We ran LAK on r²SCAN geometries on an In atom (bonded to 5 O; to 6 O without the defect; 2.12 Å from the defect) at an O vacancy (charge +2; the missing O was bonded to 2 In and 1 Ga; nearest metals In at 2.1 Å, In at 2.5 Å, Ga at 2.6 Å, Ga at 3.2 Å and Zn at 3.6 Å) in underdense amorphous InGaZnO$_4$ of density 5.53 g/cm³ (remark: such values missed their lab check, which had only other elements; a learned potential made the glass; includes a lasting rearrangement of the glass; the sign means little, as η is near 1) and found that its ¹¹⁵In nuclear quadrupole coupling constant (C_Q) is 239 MHz.